an extra Ni atom in amorphous SiO2 of low density, charge +2, mean over cells' lowest sites
functional: r2SCAN
remark: the glass is a bond-switching model
Bader charge of Ni: 1.36 e
net spin moment: 2 μB

RhSi (rhodium monosilicide) [Pnma, #62], free-standing [100] nanowire (d = 0.61 nm), 12 atoms per unit cell, composition Rh₆Si₆
functional: r2SCAN
remark: magnetic here, unlike the bulk, perhaps spuriously; functionals differ widely on its moments; another spin state competes
density of states at the Fermi level: 0.618 states/(eV atom)

first intermediate of Hf-O bond rupture in Hf(OH)₃-OHf(OH)₃ (cluster representation of HfO₂) by HF₂⁻ and NH₄⁺ in water, 3 further explicit waters, etchant at 1 mol/L, its parts already together, a path on which the metal first binds the new group; at this point: with the bond whole and a new group other than water on the metal
functional: B3LYP-D4/C-PCM
Hf-O distance (bond to the leaving group): 2.188 Å
Hf-F distance (new bond): 2.032 Å
angle between the new bond and the bond to the leaving group: 84 degrees

gas-phase dissociative ionization e⁻ + BMe3(SMe2) → BMe2(SMe2)⁺ + CH3 + 2 e⁻
functional: PBE0-D3(BJ)//ωB97X-D3(BJ)
remark: not checked against measurements
thermochemical threshold energy at 0 K: 8.58 eV

CaMgSi₂O₆ (amorphous), reaction Mg-O + NH3 → Mg-NH2 + H-O of one molecule with one Mg-O bond, one 1.99-Å bond chosen as typical, the Mg under attack bonded to 5 O, the departing O to 1 Si, 1 Mg and 1 Ca at 101° and 114° to that bond
functional: r²SCAN on r²SCAN+rVV10 geometries
remark: barely checked against measurements; a learned potential made the glass; other bonds change too; probably about 0.2 eV too low, to judge by coupled cluster on molecules; the search is unsure in glasses with a metal; includes the molecule's move from another atom, where it may react more easily; the product is barely a minimum
activation barrier (from the molecule's lowest state beside the bond): 1.99 eV

free-standing (101) slab of polar orthorhombic (Pca21) Hf₀.₅Zr₀.₅O₂ with 8 cation layers, c as the polar axis, Hf layers alternating with Zr layers, each surface carrying 1 adsorbed HF per 37 Å²
functional: HSE06 on r²SCAN+rVV10 geometries
remark: not checked against measurements
energy of the crystal that it was cut from relative to the bulk monoclinic (P21/c) phase: 66.5 meV per cation

reaction Ru(dmbd)(CO)3* + O* → Ru(dmbd)(CO)2* + CO2* on Ru(10-15), dmbd: 2,3-dimethylbutadiene
functional: r²SCAN+rVV10//rev-vdW-DF2
remark: this method puts whole depositions too far uphill; a bond is so stretched that an adsorbate may be little more than its pieces
reaction energy (each species adsorbed separately): -0.21 eV

monoclinic zirconium(IV) oxide, complex of Cl replacing O and Sr replacing Zr, charge +3, at a 3-fold site of O, C1 symmetry, atom: the defect's Cl, with 4 O, 3 Zr and 1 Sr as neighbours
functional: RPBE at r²SCAN's lattice
single-atom (Einstein) wavenumber (stiffest axis, with all other atoms held, 72-site cell, one k-point): 459 cm-1

substitutional Nb at the Al site 4.2 Å below the Al/Ru-terminated RuAl(110) surface
functional: rev-vdW-DF2
height of Nb above the clean surface's top atoms: -4.20 Å
displacement of Nb from the lattice site: 0.01 Å
distance from Nb to the nearest Ru: 2.62 Å
distance from Nb to the nearest Al: 3.00 Å
Bader charge of Nb: 1.22 e
largest displacement of a host atom: 0.08 Å

Ga-Zn-O in the amorphous phase (Ga:Zn at. ratio 5:1), O atom (of a hydroxyl; neighbours Ga at 1.87 Å (which has 4 O), Ga at 1.91 Å (4 O); H at 1.009 Å; 1.01 Å from the defect) at interstitial H (charge +1; as a hydroxyl; nearest metals Ga at 2.4 Å, Ga at 2.5 Å, Ga at 2.5 Å, Zn at 3.0 Å and Ga at 3.1 Å), spectrum broadened by 1 eV, photon energies calibrated using the experimental ZnO peak
functional: r²SCAN with a full core hole
remark: not checked against measurements; a learned potential made the glass
peak cross-section of the O K-edge absorption (1st of 2 peaks): 1.26 Mb
peak cross-section of the O K-edge absorption (2nd of 2 peaks): 1.70 Mb

Si–Si bond cleavage in the silicon cluster model SiH₂(OH)-SiH₃ by HF₂⁻ in the presence of NH₄⁺ in aqueous solution, cluster + 3 explicit waters, 1 mol dm⁻³ etchant as a preassociated complex, alternative path no. 2, associative
functional: PBE0-D3(BJ)/SMD//B3LYP-D4
remark: this method missed its lab check
Gibbs energy barrier at 25 °C (largest rise from the reactants or any minimum reached first): 80.4 kJ/mol

bare GaN(101̄0) surface with no adsorbates, band of the antisymmetric Ga-N stretch of N bonded to three Ga and Mo (the 3rd highest in wavenumber of 3 such; one mode per cell) at the reacting site after the step MoO2Cl2 → MoO2Cl* + Cl*, cell area 1.0 nm²
functional: rev-vdW-DF2
remark: the product may have lower forms
harmonic wavenumber: 478 cm-1

gas-phase reaction Sc(OtBu)3 + NH3 → Sc(NH2)(OtBu)2 + tBuOH
functional: transition-state theory on PBE0-D3(BJ)
remark: not checked against measurements; the saddle lies below the separated products; the reactants first form a complex; the barrier from the reactants' complex may be much higher
log10 of the rate per molecule in s⁻¹ under 100 Pa of the co-reactant (200 °C): -0.6
log10 of the rate per molecule in s⁻¹ under 100 Pa of the co-reactant (300 °C): 0.9
log10 of the rate per molecule in s⁻¹ under 100 Pa of the co-reactant (400 °C): 2.0

In-Ga-O in the amorphous phase (In:Ga at. ratio 1:1), Ga atom (bonded to 5 O; 3.71 Å from the defect) at an O vacancy (charge +2; the missing O was bonded to 1 In and 2 Ga; nearest metals Ga at 1.9 Å, Ga at 2.1 Å, In at 2.4 Å, In at 3.4 Å and In at 3.6 Å)
functional: LAK on r²SCAN geometries
remark: such values missed their lab check; a learned potential made the glass
quadrupole coupling C_Q of ⁷¹Ga: -16.4 MHz

TiSi₂ (titanium disilicide) [Cmcm, #63], free-standing [001] nanowire (d = 0.78 nm), 12 atoms per unit cell, composition Ti₄Si₈
functional: PBEsol on rescaled r²SCAN geometries
remark: not checked against measurements
excess energy over the bulk crystal (0 K): 1.024 eV/atom
excess energy per nominal surface area (0 K): 2.28 J/m²

a Si dangling bond (backed by one Ge, one O and one Si) near the interface of HfO2/SiO2 on Si0.75Ge0.25(001) strained to Si, 0.6 Å into the Si0.75Ge0.25 from interface 1, the upper (001) face of Si0.75Ge0.25 against SiO2, total charge 0, reaction: Si-H + H2S → Si-SH + H2
functional: RPBE
remark: one path at one site in one model; an end point may not be fully relaxed; the products have a lower arrangement; not checked against measurements
energy of the final state relative to the neutral passivated site alone and H2S in the gas: 1.25 eV

Si(001)-2×1 slab with Ge as its top layer and no other adsorbates, reaction C3H7* → H* + C3H6(g) (β-hydride elimination; the group's β H atom goes to a surface Ge atom that is two bonds from its site) at the two atoms of one dimer (Ge-C3H7 and Ge-H), 2.36 nm² supercell
functional: transition-state theory on r²SCAN+rVV10
remark: not checked against measurements; a spin crossing wasn't calculated; a state with two lone dangling bonds may have a lower, spin-polarized form; the products lie above the transition state
log10 of the rate constant of crossing the barrier in s⁻¹ (400 °C): 2.2
log10 of the rate constant of crossing the barrier in s⁻¹ (600 °C): 4.7
log10 of the rate constant of crossing the barrier in s⁻¹ (800 °C): 6.2
log10 of the rate constant of crossing the barrier in s⁻¹ (1000 °C): 7.3

In-Zn-O in the amorphous phase (In:Zn at. ratio 2:1), O atom (bonded to 4 In at 2.08 to 2.32 Å), quenched structure 4, no defects
functional: LAK on r²SCAN geometries
remark: such values missed their lab check; a learned potential made the glass
quadrupole coupling C_Q of ¹⁷O: 3.23 MHz

amorphous SiO₂ with one OH group per six Si atoms (Si₃₆O₇₅H₆ model), reaction Si-OH + H2S → Si-SH + H2O of one molecule with one Si-OH bond, at a 1.61 Å scissile bond chosen as representative, where the attacked silicon has 4 O ligands and the leaving oxygen binds 1 H and 1 Si at 117° to the bond
functional: PBE0-D3(BJ) on r²SCAN+rVV10 geometries
remark: not checked against measurements; the glass is a bond-switching model
energy of the molecule beside the bond before it reacts (relative to the free gas and the empty glass): -0.27 eV

reaction Al(Me-amd)Cl* → Al(Me-amd)* + Cl* on Al/Cu-terminated η2-CuAl(001) (axes b < c < a), Me-amd: N,N'-dimethylacetamidinate
functional: RPBE//rev-vdW-DF2
activation barrier from the adsorbed reactant: 1.05 eV

ZnO [P63mc], wurtzite structure, in hydrostatic tension
functional: r2SCAN
shortest Zn-O distance (among the unstrained crystal's neighbours, at the highest stress): 2.16 Å
longest Zn-O distance (among the unstrained crystal's neighbours, at the highest stress): 2.24 Å

clean Mo(110), band of the rock of CH3 bonded to C (mixed with the torsion of CH3 bonded to C; skeletal bend at CH bonded to two C and N; the 8th highest in wavenumber of 8 such; one mode per cell) at the reacting site after the step SiH3(NiPr2) → SiH3* + NiPr2*, cell area 1.1 nm²
functional: rev-vdW-DF2
remark: such values missed their lab check in r2SCAN+rVV10; the product may have lower forms
harmonic wavenumber: 350 cm-1

stack of α-In2Se3 (fourfold side up), α-In2Se3 (fourfold side down) and α-In2Se3 (fourfold side down) (bottom to top) in AcBbA CaAbC BcCaB stacking, stacking sequence read from the bottom up, capital letters denote anions
functional: rev-vdW-DF2 with spin-orbit coupling
remark: not checked against measurements; rough, as the gap is nearly or fully closed
share of the conduction band minimum on layer 2 from the bottom: 4 %
share of the conduction band minimum on layer 3 from the bottom: 92 %

Si–O bond scission of Si(OH)₂–O by H₃PO₄ together with the H₃O⁺ cation in water, cyclic Si(OH)₂O(SiH₂O)₂ (cluster model for strained SiO₂), reactants plus 3 explicit H2O, preformed etchant complex conc. 1 M, associative mechanism
functional: r²SCAN-D4/SMD//B3LYP-D4
remark: this method missed its lab check
Gibbs energy barrier at 25 °C (largest rise from the reactants or any minimum reached first): 64.6 kJ/mol
log10 of the Eyring rate per bond in s⁻¹ (25 °C, 1 mol/L of preassociated etchant): 1.5